First-principles data

InAgBa3 (space group Cmcm, orthorhombic)
functional: r2SCAN+rVV10
nearest-neighbour bond length d(Ba–In): 3.50 Å
nearest-neighbour bond length d(Ba–Ag): 3.53 Å

K2SeBr4 (space group I4/mmm, tetragonal)
functional: r2SCAN+rVV10
electron effective mass: 0.62 m₀